First-principles data

K2AlP2S7 (C2/m, no. 12) | HSE06 | theoretical band-gap energy: 3.20 eV
YMnInS3 (Cmcm, no. 63) | HSE06 | theoretical band-gap energy: 2.39 eV
PbCoOsO6 (P312) | HSE06 | theoretical band-gap energy: 0.68 eV
Rb2AgScI6 (Fm-3m, no. 225) | HSE06 | theoretical band-gap energy: 3.14 eV
Ni6InP (R-3m, no. 166) | r²SCAN | theoretical band-gap energy: 0.00 eV
Ca5Zn2In (I4/mcm, no. 140) | r²SCAN | theoretical band-gap energy: 0.00 eV
LaNiAlN (P4/nmm) | r²SCAN | theoretical band-gap energy: 0.00 eV
FeNi15Zn4 (P4/mmm) | r²SCAN | theoretical band-gap energy: 0.00 eV
AgPdCl2F4 (P-1, no. 2) | HSE06 | theoretical band-gap energy: 0.61 eV
Cs2K4Cu2O5 (C2/m) | HSE06 | theoretical band-gap energy: 2.80 eV
Nd2B8O15 (P2/c, no. 13) | HSE06 (remark: 4f levels left out) | theoretical band-gap energy: 7.01 eV
Cs3NbF7 (Cm, no. 8) | HSE06 | theoretical band-gap energy: 2.18 eV
Rb4ZnF6 (R-3c) | HSE06 | theoretical band-gap energy: 6.93 eV
Al2VBr8 (C2/m, no. 12) | HSE06 | theoretical band-gap energy: 4.13 eV
Tl2BaUCl8 (Pmmm, no. 47) | HSE06 | theoretical band-gap energy: 2.57 eV
CsTlTcF6 (P42nm, no. 102) | HSE06 | theoretical band-gap energy: 4.38 eV